Computed values

Within OFR2, tetragonal GdIr2Ga2 [I4/mmm, no. 139] is found to have a near-Fermi-level density of states (DOS, window half-width ≈ 0.2 eV) of 0.497 states/eV per atom, a degree of spin polarisation around E_F of -10.90 % and a max. atomic spin moment m_s of 6.682 μB.